NiPSc [Pnma] | DFT-PBE | net moment 0.00 μB/atom